At the r2SCAN meta-GGA level, PtCuAsS2 (Cmc21) (r2SCAN structure, axes a < c < b) (remark: its Fermi surface is small, so slight doping could change this greatly; it has a gap, or nearly one, in some functional, so may be no metal) shows a ρ₀λ product along a (constant mean free path approximation) of 322 ×10⁻¹⁶ Ω m², a ρλ along the b axis at constant λ of 515 ×10⁻¹⁶ Ω m², a c-axis ρ₀λ figure of merit in the constant-mean-free-path approximation of 416 ×10⁻¹⁶ Ω m² and a resistivity-mean free path product ρλ in the constant-λ approximation (from the orientationally averaged conductivity) of 403 ×10⁻¹⁶ Ω m². According to HSE06 hybrid DFT, RhNbP (Pnma) (r2SCAN structure, axes b < a < c) has a ρ₀λ product along a (constant mean free path approximation) of 19.3 ×10⁻¹⁶ Ω m², a ρλ along the b axis at constant λ of 14.3 ×10⁻¹⁶ Ω m², a c-axis ρ₀λ figure of merit in the constant-mean-free-path approximation of 20.1 ×10⁻¹⁶ Ω m² and a resistivity-mean free path product ρλ in the constant-λ approximation (from the orientationally averaged conductivity) of 17.5 ×10⁻¹⁶ Ω m².